Simulation summary

## Hf on Ru's site in amorphous Ru50Ta50, mean over sites
PBEsol on r²SCAN geometries results
remark: the same calculation in r2SCAN missed its lab check; a learned potential made the glass; only 1 site gave a value; sites were chosen for an easy hop of the host's atom
vacancy-mechanism activation energy referenced to Ru self-diffusion, ΔE_m − E_b with E_b positive for attraction: -0.93 eV

## Sb substituting for Ru in amorphous Ru72B28, averaged over the different sites
r²SCAN results
remark: this method missed its lab check; a learned potential made the glass; some hops differ from the host atom's; only 1 site gave a value; sites were chosen for an easy hop of the host's atom
vacancy-mechanism activation energy referenced to Ru self-diffusion, ΔE_m − E_b with E_b positive for attraction: -1.37 eV

## Ag substituting for Ru in amorphous Ru50Zr50, averaged over the different sites
PBEsol on r²SCAN geometries results
remark: the same calculation in r2SCAN missed its lab check; a learned potential made the glass; sites were chosen for an easy hop of the host's atom
vacancy-mechanism activation energy referenced to Ru self-diffusion, ΔE_m − E_b with E_b positive for attraction: -0.27 eV